Calculated properties

Within r²SCAN, monoclinic ScNbO4 [C2/m, No. 12] is found to have a density of 4.076 g/cm³, a mean distance to the nearest neighbour of 1.929 Å, a lattice constant a of 12.87 Å, a lattice constant b of 3.901 Å, a lattice constant c of 6.855 Å and a β of the conventional cell of 107.1 °.